{"formula": "free-standing (101) slab of polar orthorhombic (Pca21) HfO2 with 10 cation layers", "case": "polar axis c, bare", "xc": "one-shot HSE06 on r2SCAN+rVV10 orbitals and geometries", "remark": "not checked against measurements; it may have no barrier to the lower form; only metastable; the k-mesh can miss a band edge", "ionisation energy of the positively polarised face [eV]": 3.97, "E_vac − E_VBM at the negative polar surface [eV]": 7.53, "depth of the conduction band minimum below the vacuum level of the positive polar face [eV]": 1.41, "electron affinity (EA) on the face with negative polarisation charge [eV]": 4.97, "calculated band gap (counting any surface states) [eV]": 2.57}
{"formula": "free-standing (001) slab of polar orthorhombic (Pca21) ZrO2 with 6 cation layers", "case": "polar axis c, 1×2 cell, with 1 × (OH⁻ added on the positive face and H⁺ added on the negative face) per 53 Å² cell", "xc": "one-shot HSE06 on r2SCAN+rVV10 orbitals and geometries", "remark": "this method missed its lab check; sensitive to the arrangement of H; the k-mesh can miss a band edge", "ionisation energy from the bulk band edge (polarisation's positive face) [eV]": 8.98, "IE from the bulk valence band edge (P⁻ face) [eV]": 7.76}
{"formula": "a free-standing (001) film of 6 cation layers cut from tetragonal (P42/nmc) Hf0.5Zr0.5O2", "case": "indexed on a 3.6 × 3.6 × 5.2 Å cell, Hf and Zr in alternate planes, at +3% biaxial strain, bare, held to its symmetry", "xc": "HSE06 on r2SCAN+rVV10 geometries", "remark": "not checked against measurements; keeps its phase only while its symmetry is held; the k-mesh can miss a band edge", "ionization energy averaged over both surfaces [eV]": 7.91, "mean electron affinity of the two faces [eV]": 2.99, "calculated band gap (counting any surface states) [eV]": 4.93}